First-principles data

We ran r2SCAN meta-GGA on monoclinic TeSe3O8 (space group C2) (remark: doubtful: the cell and its end members may not have kept one structure) and found that its energy of mixing from TeO2 and SeO2 in the P41212 structure is -11.15 meV/atom.